Simulation summary

## Tl2BiSbTe4 (10-1) surface in P2/m
r2SCAN+rVV10 results
surface energy: 0.34 J/m2

## Ti5Al2C3 (10-11) surface in R-3m
r2SCAN results
surface energy: 2.31 J/m2